{"compound": "Al4SbP3", "space_group": "Amm2, orthorhombic", "method": "GFN1-xTB (tight binding)", "volume per atom [A^3/atom]": 22.1}
{"compound": "Hg5Se3Te2", "space_group": "R3m, rhombohedral", "method": "DFT-r2SCAN", "formation energy from the elements [eV/atom]": -0.22}
{"compound": "LaYMn2Ru2P4", "space_group": "C222", "method": "SCAN", "density of states N(E) averaged over approximately EF ± 0.2 eV [states/eV per atom]": 0.492}
{"compound": "Sr4BiAs", "space_group": "Cmcm, orthorhombic", "method": "OFR2", "formation energy from the elements [eV/atom]": -0.88}